formula, symmetry, method, remark, ω_max(Γ) [cm^-1]
InAlSe2, "R3m, #160", PET-OMat-S (machine-learned potential), without LO-TO splitting, 333
GaAl3P2Sb2, "Cm, #8", SevenNet-l3i5+D3(BJ) (machine-learned potential), without LO-TO splitting, 395
ScGeTe, "P4/nmm, #129", PET-OMat-S (machine-learned potential), without LO-TO splitting, 216
MoPd7, I4/mmm, GGA-PBEsol, without LO-TO splitting, 222
Nb4SnC2P, "P-6m2, #187", GGA-PBEsol, without LO-TO splitting, 637
In3P2As, "Pmn21, #31", GGA-PBEsol, without LO-TO splitting, 329
Cd2HgS2Se, "Cmc21, #36", SevenNet-l3i5 (machine-learned potential), without LO-TO splitting, 258
V2Co2Au, "P4/mbm, #127", GGA-PBEsol, without LO-TO splitting, 301